At the r2SCAN+rVV10 level, Nd2SiP [Cmcm] (remark: 4f moments left out) shows a magnetic moment per atom of 0.0 μB/atom. At the r2SCANh level, ZnSnB2O6 [R-3] shows a magnetic moment per atom of 0.0 μB/atom. At the r2SCAN level, Al2Zn10Ca [Fmmm] shows a magnetic moment per atom of 0.0 μB/atom. At the r2SCAN+U level, Nb2Cu2O7 [P-1] (remark: the magnetic order is undecided) shows a magnetic moment per atom of 0.0 μB/atom. At the r2SCAN+rVV10 level, Dy2RbCl7 [Pnma] (remark: 4f moments left out) shows a magnetic moment per atom of 0.0 μB/atom. According to r2SCAN+rVV10, Cu3KAs2 [C2/m] has a magnetic moment per atom of 0.0 μB/atom. At the HSEsol level, ordered GeTe0.5Se0.5 [Pm] shows a magnetic moment per atom of 0.0 μB/atom. According to r2SCAN+rVV10, linnaeite (cobalt(II,III) sulfide) has a magnetic moment per atom of 0.0 μB/atom. According to r2SCAN, Ti8Na3O16 [Pm] (remark: the magnetic order is undecided) has a magnetic moment per atom of 0.1 μB/atom. According to PBEsol, cubic rhodium monosilicide [P2_13] has a magnetic moment per atom of 0.0 μB/atom. At the r2SCAN level, AgLa3GeS7 [P6_3] shows a magnetic moment per atom of 0.0 μB/atom. At the r2SCAN level, thenardite (Na2SO4) [Fddd] shows a magnetic moment per atom of 0.0 μB/atom.